| Formula | Functional | Ta-C distance in the transition state (breaking bond) [Å] | Magnitude of the transition state's imaginary frequency (rigid slab) [cm-1] | Net Bader charge on the adsorbate in the transition state [e] | Zero-point correction to the forward barrier [eV] |
|---|---|---|---|---|---|
| elementary step Ta(C2H5)Cl4* + * → TaCl4* + C2H5* on Al-terminated Al3Ta(110) | rev-vdW-DF2 | 3.16 | 68 | -2.37 | -0.04 |